DFT results

Formula & Space group & System & Method & Result & lab value \\
\hline
La3YIn4 & P4/mmm & zinc replacing indium (Zn_In) (8-fold site), 1/16 substitution & r²SCAN+SOC & density of states within about 0.4 eV of the Fermi level 0.623 states/eV per atom & - \\
TiSi & Cmmm & - & HSE06 & computed band gap 0.00 eV & TiSi (Pnma): band gap 0 eV (metallic, no gap) \\
Mg4Hf3ZrRh4Ga4 & P-43m & - & PET-OMat-S (machine-learned potential) & shear modulus (Hill average) 41.66 GPa; Young's modulus (Hill average) 111.7 GPa; highest zone-centre vibration of the computed cell 278.5 cm⁻¹; energy of mixing from MgHfRhGa and MgZrRhGa in the F-43m structure -0.874 meV/atom; Poisson's ratio (Hill average) 0.341; longitudinal speed of sound in a polycrystal 4.483 km/s & - \\
Ti2Fe3Sb2 & R3m & - & PBEsol & volume 14.5 Å³/atom & - \\
SnSi2Ge3 & P-4m2 & antimony replacing germanium (Sb_Ge) (site 2 of 4), 1/12 substitution & HSE06 & computed widest gap near the Fermi level 0.329 eV; computed gap between filled and empty levels 0.000 eV & - \\
FeCoNi4 & Pmm2 & (110) surface plane, t_film = 4.0 Å & HSE06 & work function 4.36 eV & - \\
fluorite-type platinum dialuminide & - & copper replacing aluminum (Cu_Al), 1/16 substitution & MACE-MPA-0 (machine-learned potential) & substitution energy 1.41 eV & - \\
In5GaAs2Sb4 & Cm & titanium replacing indium (Ti_In) (site 2 of 5), 1/15 substitution & r²SCAN & lattice constant a 19.54 Å; lattice constant b 4.474 Å; lattice constant c 8.889 Å; mean distance from the doped site to its 4 nearest neighbours 2.660 Å; change in volume per atom -0.936 % & - \\